Simulation summary

## Hf₅Zr₃N₄ (hafnium zirconium nitride) in Cm
r2SCAN results
DOS near EF (about ±0.4 eV): 0.626 states/eV per atom
GH: 93.71 GPa
modulus of elasticity (Hill average): 238.7 GPa
formation energy referenced to the P-3m1 phases of Hf₂N and Zr₂N: 0.137 meV atom⁻¹
Poisson's ratio from the Hill-averaged bulk and shear moduli: 0.273
aggregate compressional wave velocity VP: 5.304 km/s

## C₂HfN₃Ti₄ in R3m
PBEsol results
DOS near EF (about ±0.4 eV): 0.327 states/eV per atom

## cubic Laves phase Al₂Yb, neutral Al-site vacancy, supercell of 24 atoms
HSE06 results
DOS near EF (about ±0.4 eV): 0.436 states/eV per atom

## rhombohedral perovskite LaNiO₃
r2SCAN results
DOS near EF (about ±0.4 eV): 0.116 states/eV per atom
spin polarization near the Fermi level: 92.78 %
highest spin moment of any atom: 1.006 μB